Computed values

Experimentally, ScPO4 (I41/amd) has a density of 3.71 g/cm³ (pretulite, calculated from X-ray cell). pretulite (ScPO4) was studied in DFT (r2SCAN), where its crystallographic density Dx equals 3.69 g/cc, its energy relative to competing phases equals -152 meV per atom and its cohesive energy per atom equals 6.29 eV per atom.
Within DFT (r2SCAN), K2HfO3 (Immm, no. 71) is found to have a crystallographic density Dx of 5.73 g/cc, an energy relative to competing phases of 156 meV per atom and a cohesive energy per atom of 5.33 eV per atom.
Within DFT (r2SCAN), Ti2TaCo6Ge3 (I4/mmm, no. 139) is found to have a crystallographic density Dx of 9.28 g/cc, an energy relative to competing phases of 147 meV per atom, a cohesive energy per atom of 5.08 eV per atom and a total DOS at the Fermi energy of 0.35 per eV per atom.
Lu2O2(SO3) (Cc, no. 9) was studied in DFT (r2SCAN), where its crystallographic density Dx equals 7.90 g/cc, its energy relative to competing phases equals 39 meV per atom and its cohesive energy per atom equals 6.16 eV per atom.
Within DFT (r2SCAN), ThP2 (P4/nmm, no. 129) is found to have a crystallographic density Dx of 7.38 g/cc, an energy relative to competing phases of 96 meV per atom, a cohesive energy per atom of 5.41 eV per atom and a total DOS at the Fermi energy of 0.32 per eV per atom.
ZrSeS2 (P21/m, no. 11) was studied in r²SCAN+rVV10, where its crystallographic density Dx equals 4.37 g/cc, its energy relative to competing phases equals 49 meV per atom and its cohesive energy per atom equals 5.04 eV per atom.
Within r²SCAN+rVV10, K2NaScBi2 (Ibam, no. 72) is found to have a crystallographic density Dx of 4.37 g/cc, an energy relative to competing phases of -49 meV per atom and a cohesive energy per atom of 2.74 eV per atom.
Within DFT (r2SCAN), Li2MgGa (Fm-3m, no. 225) is found to have a crystallographic density Dx of 2.74 g/cc, an energy relative to competing phases of 45 meV per atom, a cohesive energy per atom of 2.13 eV per atom and a total DOS at the Fermi energy of 0.29 per eV per atom.